Sn substituting for In in CsCl-type RhIn (space group Pm-3m) (1 in 16) was studied in DFT (r2SCAN), where its N(E) within ~0.4 eV of E_F equals 0.511 states/eV per atom.

ordered HgSe0.125S0.375Te0.5 (space group C2) was studied in MACE-MPA-0 (machine-learned potential), where its E_f equals -0.16 eV/atom.

Within PET-OMAD-S+D3(BJ) (machine-learned potential), the (100) surface of Sr3AsSb (space group Pmmn) (4.7 Å film) is found to have a surface energy per unit area of 0.83 J/m².

Within DFT (r2SCAN), Cu8Co (space group I4/mmm) is found to have an average volume per atom of 11.5 Å³/atom.

CoLaSrH6 (space group F-43m) was studied in DFT (r2SCAN), where its N(E) within ~0.4 eV of E_F equals 0.048 states/eV per atom and its spin polarisation near the Fermi level equals 1.40 %.

A neutral Mn vacancy defect (v_Mn) in InMnHfS3 (space group Cmcm) (36-atom cell, from the pure elements) was studied in DFT (PBEsol) (remark: not the ground state), where its ΔE_f equals 0.12 eV.

Ga incorporated on the Be sublattice (Ga_Be) in BeBaPH (space group P3m1) (1 in 9) was studied in hybrid DFT (HSE06), where its calculated largest eigenvalue gap in the neighborhood of the Fermi level equals 1.500 eV and its calculated highest occupied to lowest unoccupied eigenvalue gap equals 0.000 eV.

Within DFT (PBEsol), Co3RuSc4 (space group P4/mmm) (remark: doubtful) is found to have a N(E) within ~0.4 eV of E_F of 0.611 states/eV per atom.

The (110) face of Pt2La3Ca (space group Pmc2_1) (13.0 Å film) was studied in vdW-DF-cx, where its N(E) within ~0.2 eV of E_F equals 0.975 states/eV per atom.

A (111) film of Ti3Ga (about 9 Å thick, with Zn for the outermost Ga) was studied in DFT (PBEsol), where its work function Φ equals 4.38 eV.

Within hybrid DFT (HSE06), Nb incorporated on the In sublattice (Nb_In) (site 1 of 2) in VInO4-I (12.5% Nb) is found to have an a-axis lattice constant of 10.31 Å, a cell parameter along the b axis of 9.391 Å, a c lattice constant of 7.052 Å, an average bond length at the dopant site (6 nearest neighbors) of 2.055 Å and a ΔV_atom/V_atom of -0.292 %.

Within DFT (r2SCAN), the (010) surface of Rh5Sn (space group C2/m) (5.8 Å film) is found to have a N(E) within ~0.2 eV of E_F of 1.572 states/eV per atom.

Within r2SCAN+SOC, Sn incorporated on the Al sublattice (Sn_Al) (next to 6 Al, 3 Ta and 3 Ti) in Al2Ta2Ti3C3 (space group R3m) (1 in 8) is found to have a N(E) within ~0.4 eV of E_F of 0.327 states/eV per atom.

Within DFT (PBEsol), a film, in (10-10) orientation, of Al3NiTi2 (about 9 Å thick (on the ordered crystal's own axes), with Si for the outermost Al) is found to have a N(E) within ~0.2 eV of E_F of 0.996 states/eV per atom, a spin polarisation near the Fermi level of -6.32 % and a max. atomic spin moment m_s of 0.588 Bohr magnetons.

Pt incorporated on the Ni sublattice (Pt_Ni) in Al5NiTi (space group P4/mmm) (1 in 4) was studied in TM (remark: doubtful: it includes the strain energy of another functional's geometry), where its ΔE_sub equals -0.56 eV.

Within HSE06+D3, Si substituting for Bi in tetradymite (Bi2Te2S) (space group R-3m) (1 in 14) is found to have an a-axis lattice constant of 4.216 Å, a c lattice constant of 30.30 Å, an average bond length at the dopant site (6 nearest neighbors) of 2.966 Å and a ΔV_atom/V_atom of -1.095 %.

Within hybrid DFT (HSE06), the (110) face of W2TaTi (space group F-43m) (9.0 Å film) (remark: doubtful: it includes the strain energy of another functional's geometry) is found to have a surface energy per unit area of 2.82 J/m².

Within rMS-RPBEl, the (100) face of GaNi2La2 (space group Cmmm) (7.9 Å film) is found to have a work function Φ of 2.65 eV.

The (001) face of AuBa2O4 (space group I4/mmm) (19.3 Å film) was studied in HSE12s, where its calculated bandgap equals 0.00 eV.

A neutral Sn-on-Zr antisite (13-fold site) in Zr2Ni3Sn2 (space group R3m) (28-atom cell) was studied in hybrid DFT (HSE06), where its N(E) within ~0.4 eV of E_F equals 0.229 states/eV per atom.

Cu3Ca2O5 (space group Cmmm) was studied in DFT (r2SCAN), where its average volume per atom equals 11.8 Å³/atom.

Ni2HfB2 (space group I4/mmm) was studied in PET-OMat-S (machine-learned potential), where its E_f equals -0.64 eV/atom.

A two-dimensional structure of TlLaI (space group P-3m1) (1 layer) was studied in HSE06+D3, where its cleavage energy E_cl equals 0.15 J/m².

Bi substituting for Se in GeSe2 (space group C2/m) (1 in 24) was studied in PET-OMat-S+D3(BJ) (machine-learned potential), where its ΔE_sub equals 0.93 eV.

The (110) surface of HoAu2In (space group Fm-3m) (4.9 Å film) was studied in DFT (PBEsol), where its work function Φ equals 3.58 eV.

Within DFT (r2SCAN), the (110) face of Zn2RuSc2 (space group I4/mmm) (4.5 Å film) is found to have a work function Φ of 4.09 eV.

Within hybrid DFT (HSE06), Sn incorporated on the Sb sublattice (Sn_Sb) in PtPdSb2 (space group P-3m1) (1 in 18) is found to have a ΔE_sub of -0.23 eV.

Within DFT (r2SCAN), Ga2Sr2Ge (space group C2/m) is found to have an average volume per atom of 27.1 Å³/atom.

The (010) face of Cs2Se (space group Fdd2) (19.2 Å film) was studied in DFT (PBEsol), where its mean NN distance equals 3.470 Å, its film thickness t from the outermost nuclear positions equals 17.09 Å and its minimum distance between any two atoms equals 3.463 Å.

Within r2SCAN+D3(BJ)-ATM+SOC, a neutral Ta antisite on the Ru site (Ta_Ru) (next to 4 Ta and 4 Ti) in Ru6NbTa2Ti3 (space group P-3m1) (36-atom cell, from the pure elements) is found to have a ΔE_f of 0.37 eV.

A neutral Ni vacancy defect (v_Ni) in NiPd3S4 (space group P4_2/m) (32-atom cell, from the pure elements) was studied in optPBE-vdW (remark: doubtful: it includes the strain energy of another functional's geometry), where its ΔE_f equals 2.14 eV.

ordered Mg0.25Zn0.75S0.625Se0.375 (space group P3m1) was studied in vdW-DF-cx, where its calculated largest eigenvalue gap in the neighborhood of the Fermi level equals 1.485 eV and its calculated highest occupied to lowest unoccupied eigenvalue gap equals 1.485 eV.